Calculated properties

Calculations on an ordered monolayer of the aminosilane C12H29NSi (O-H* + R-SiMe2(NMe2) → O-SiMe2R* + HNMe2, R = octyl) on hydroxylated α-Al2O3(0001), with 15.3 bridging OH per nm² with optB88-vdW on rev-vdW-DF2 geometries (remark: not checked against measurements; a small difference, which magnifies errors) yield a grafting energy per additional molecule between grafting densities of 2.04 and 2.56 nm⁻² (negative = favourable) of -1.0 eV and a grafting energy per additional molecule between grafting densities of 2.56 and 3.41 nm⁻² (negative = favourable) of 2.4 eV. With BEEF-vdW on rev-vdW-DF2 geometries, we obtain for an ordered monolayer of the thiol C4H10S (R-SH → RS* + H*, R = butyl, H* on a surface anion) on clean (101) facet of anatase-phase TiO₂ (remark: not checked against measurements; a small difference, which magnifies errors; at one density or more, protons moved, so the layer isn't quite the equation's product) a grafting energy per additional molecule between grafting densities of 2.58 and 3.45 nm⁻² (negative = favourable) of -0.1 eV and a grafting energy per additional molecule between grafting densities of 3.45 and 5.17 nm⁻² (negative = favourable) of -0.5 eV. With r2SCAN+rVV10 on rev-vdW-DF2 geometries, we obtain for an ordered monolayer of the carboxylic acid C5H10O2 (R-COOH → RCOO* + ½ H2, R = butyl) on clean Cu(100) (remark: not checked against measurements; a small difference, which magnifies errors) a grafting energy per additional molecule between grafting densities of 3.94 and 4.51 nm⁻² (negative = favourable) of -1.3 eV and a grafting energy per additional molecule between grafting densities of 4.51 and 5.26 nm⁻² (negative = favourable) of -1.6 eV. With optB88-vdW//r2SCAN+rVV10, we obtain for an inhibitor layer of methoxytrimethylsilane (bound by SiMe3(OMe) + H* → SiC3H9* + CH4O) on methylated a-SiO₂ (SiOCH model) with 2.8 Si-CH₃ and 1.4 OH per nm² (A = 1.45 nm² per cell) (remark: r2SCAN+rVV10 missed its lab check on layers' densities and losses; another form might fill its gaps; one patch of a glass that a learned potential made; the slab may have a lower form; this layer may not form) a ΔE_rxn per added molecule, 0 → 0.7 nm⁻² of -0.56 eV and a ΔE_rxn per added molecule, 0.7 → 1.4 nm⁻² of 0.69 eV. With r2SCAN+rVV10, we obtain for an inhibitor layer of (dimethylamino)trimethylsilane (bound by SiMe3(NMe2) + H* → SiC3H9* + C2H7N) on a-InGaZnO₄ with a surface OH coverage of 6.9 per nm² (A = 1.16 nm² per cell) (remark: this method missed its lab check on layers' densities and losses; one patch of a glass that a learned potential made; the slab has a lower form) a ΔE_rxn per added molecule, 0 → 0.9 nm⁻² of -1.07 eV, a ΔE_rxn per added molecule, 0.9 → 1.7 nm⁻² of -1.02 eV, a ΔE_rxn per added molecule, 1.7 → 2.6 nm⁻² of -0.96 eV, a ΔE_rxn per added molecule, 2.6 → 3.4 nm⁻² of -0.61 eV and a ΔE_rxn per added molecule, 3.4 → 4.3 nm⁻² of 0.65 eV. With optB88-vdW//r2SCAN+rVV10, we obtain for an inhibitor layer of butylsilane (bound by SiH3(nBu) → SiC4H11* + ½ H2) on bare TiN(100) (1.78 nm² cell) (remark: r2SCAN+rVV10 missed its lab check on layers' densities and losses; its electronic state is in doubt; the full layer is unfavourable at 200 °C and 100 Pa) a ΔE_rxn per added molecule, 5 → 5.6 nm⁻² of -0.53 eV and a ΔE_rxn per added molecule, 5.6 → 6.2 nm⁻² of 3.42 eV. Calculations on an inhibitor layer of bis(dimethylamino)dimethylsilane (bound by SiMe2(NMe2)2 + 2 H* → SiC4H13N* + C2H7N) on model native oxide of W: a-WO₃, 4.1 OH nm⁻² (A = 1.46 nm² per cell) with rev-vdW-DF2//r2SCAN+rVV10 (remark: r2SCAN+rVV10 missed its lab check on layers' densities and losses; one patch of a glass that a learned potential made; the first product reacted further) yield a ΔE_rxn per added molecule, 0 → 0.7 nm⁻² of -1.69 eV, a ΔE_rxn per added molecule, 0.7 → 1.4 nm⁻² of -1.29 eV and a ΔE_rxn per added molecule, 1.4 → 2 nm⁻² of -0.55 eV. Calculations on an inhibitor layer of trimethoxy(propyl)silane (bound by Si(nPr)(OMe)3 → SiC5H13O2* + CH3O*) on clean TiSi₂(001) with the C54 structure (A = 1.57 nm² per cell) with r2SCAN+rVV10 (remark: this method missed its lab check on layers' densities and losses; sensitive to the site; the slab has a lower form) yield a ΔE_rxn per added molecule, 0 → 0.6 nm⁻² of -2.63 eV, a ΔE_rxn per added molecule, 0.6 → 1.3 nm⁻² of -2.70 eV and a ΔE_rxn per added molecule, 1.3 → 1.9 nm⁻² of -1.31 eV. With optB88-vdW on rev-vdW-DF2 geometries, we obtain for an ordered monolayer of the amine C4H11N (R-NH2 → RNH2*, R = butyl) on clean Co(0001) (remark: not checked against measurements; a small difference, which magnifies errors) a grafting energy per additional molecule between grafting densities of 3.81 and 4.76 nm⁻² (negative = favourable) of -1.0 eV and a grafting energy per additional molecule between grafting densities of 4.76 and 5.44 nm⁻² (negative = favourable) of -0.7 eV. With rev-vdW-DF2//r2SCAN+rVV10, we obtain for an inhibitor layer of imidazole (bound by imidazole → C3H3N2* + H*, opening a bond of the surface) on amorphous Si₃N₄ with 4.3 NH₂ and 4.3 NH per 100 Å² of surface (A = 1.16 nm² per cell) (remark: r2SCAN+rVV10 missed its lab check on layers' densities and losses; one more molecule would fit; one patch of a glass that a learned potential made; sensitive to the site; the slab has a lower form; this layer may not form) a ΔE_rxn per added molecule, 0.9 → 1.7 nm⁻² of -1.16 eV and a ΔE_rxn per added molecule, 1.7 → 2.6 nm⁻² of -0.09 eV. Calculations on an inhibitor layer of 1-hexyne (bound by BuCCH + OH* → C6H9* + H2O) on a-HfO₂ with a surface OH coverage of 6.7 per nm² (A = 1.19 nm² per cell) with optB88-vdW//r2SCAN+rVV10 (remark: r2SCAN+rVV10 missed its lab check on layers' densities and losses; one patch of a glass that a learned potential made) yield a ΔE_rxn per added molecule, 0 → 0.8 nm⁻² of 0.31 eV, a ΔE_rxn per added molecule, 0.8 → 1.7 nm⁻² of 0.58 eV, a ΔE_rxn per added molecule, 1.7 → 2.5 nm⁻² of 0.56 eV, a ΔE_rxn per added molecule, 2.5 → 3.3 nm⁻² of 0.60 eV and a ΔE_rxn per added molecule, 3.3 → 4.2 nm⁻² of 0.95 eV. Calculations on an inhibitor layer of acetic acid (bound by AcOH → C2H3O2* + ½ H2) on clean W(110) (A = 1.48 nm² per cell) with RPBE//r2SCAN+rVV10 (remark: r2SCAN+rVV10 missed its lab check on layers' densities and losses) yield a ΔE_rxn per added molecule, 0 → 0.7 nm⁻² of -1.33 eV, a ΔE_rxn per added molecule, 0.7 → 1.3 nm⁻² of -1.23 eV, a ΔE_rxn per added molecule, 1.3 → 2.7 nm⁻² of -1.20 eV, a ΔE_rxn per added molecule, 2.7 → 3.4 nm⁻² of -1.09 eV, a ΔE_rxn per added molecule, 3.4 → 4 nm⁻² of -1.11 eV and a ΔE_rxn per added molecule, 4 → 4.7 nm⁻² of -1.14 eV.